When a vacancy of O in bixbyite In2O3 (Ia-3) (in its lowest form at each charge) is calculated with HSE (remark: the supercell may bias an open shell's anisotropy; not checked against measurements), the CTL (+2/+1) referenced to the valence band edge, cell volume changed hydrostatically by -1.5% is 2.508 eV, the CTL (+2/+1) referenced to the valence band edge, cell volume changed hydrostatically by +1.5% is 2.523 eV, the ε(+2/+1) − E_VBM at -2% (001) biaxial strain, lowest-energy orientation is 2.462 eV, the defect level E(+2/+1) − Ev in the most stable orientation, uniaxially stressed along [110] to -1% strain is 2.521 eV and the defect level E(+2/+1) − Ev in the most stable orientation, uniaxially stressed along [110] to +1% strain is 2.525 eV.
When the hydrogen-oxygen pair (H(i)–O(i)) in quartz (SiO2) (P3_221) (charge 0, spin 1/2, about C1 symmetry, nucleus: O with 2 Si at 1.64 to 1.68 Å, 2.08 Å from the atom with the most spin) is calculated with HSE, the PAW-sphere p spin population of the atom is 0.218 electrons.